gaseous TaFCl, name: chlorofluorotantalum by G0W0@ωB97X-D3(BJ)//ωB97X-D3(BJ) (remark: not checked against measurements; a ground state's spin is unsure) → binding energy of occupied level 1 (counted from the highest, with levels of like energy grouped) 8.2 eV, binding energy of occupied level 2 (counted from the highest, with levels of like energy grouped) 9.0 eV, binding energy of occupied level 3 (counted from the highest, with levels of like energy grouped) 12.3 eV, binding energy of occupied level 4 (counted from the highest, with levels of like energy grouped) 13.1 eV, binding energy of occupied level 5 (counted from the highest, with levels of like energy grouped) 15.3 eV, binding energy of occupied level 6 (counted from the highest, with levels of like energy grouped) 16.3 eV